Q: What does r2SCAN give for the (1 0 0) facet of Pt3CoFe4 [I4/mmm] (9.4 Å film)?
A: The magnetic moment is 1.97 μB per atom.

Q: What does EAM (force field) give for the (0 0 1) facet of Ni5Co4 [I4/mmm] (3.5 Å film)?
A: The surface energy is 2.01 J/m².

Task: estimate the r2SCAN result for PdPt2La3Mg3 [P-62m].
Answer: density of states within about 0.2 eV of the Fermi level 0.720 states/eV per atom

Task: estimate the HSE12s result for a (100) film of Rh4NiZn (about 13 Å thick (on the ordered crystal's own axes), with Co for the outermost Ni).
Answer: magnetic moment 0.98 μB per atom